Calculated properties

crystal  space group  system  functional  remark  result
WReO6  P4/mmm, No. 123  -  DFT-LDA  doubtful  E_f -2.21 eV/atom
ordered Hf0.6Ti0.4N  R-3m, No. 166  +2% [0001] uniaxial strain  DFT (PBEsol)  -  mean ε_trans -0.564 %